DFT results

Au monomer on Co(0001) by RPBE -> d_min(adatom–Co) at the saddle point of the lowest-energy hopping path 2.54 Å, adatom z coordinate at the saddle point of the easiest hop, with the clean surface's topmost atom at z = 0 2.17 Å, Bader charge in the transition state (TS) of the easiest hop -0.33 e, size of the adatom's Hirshfeld spin moment at the activated state of the easiest hop 0.09 μ_B